free-standing HfO2 slab (parent phase: non-polar orthorhombic Pbcn, orientation: (111), cation layers: 3), indices in the a, b, c = 4.9, 5.7, 5.2 Å setting, adsorbate-free by r2SCAN on r2SCAN+rVV10 geometries (remark: not checked against measurements) -> E(parent bulk) − E(monoclinic P21/c bulk) 92.7 meV per cation